Simulation summary

[rev-vdW-DF2] the reaction Ru(EtCp)(dmpd)* → Ru(CH3C(CH)CHC(CH2)CH3)(EtCp)* + H* on Ru(0001) precovered with 0.6 dmpd per nm², 1.59 nm² cell, dmpd: 2,4-dimethylpentadienyl: C–H distance in the transition state, breaking bond = 1.47 Å, abs(ν_imag) at the TS, rigid slab = 495 cm^-1, q_Bader(ads) at the TS = -0.35 e, ZPE correction to the forward barrier = -0.22 eV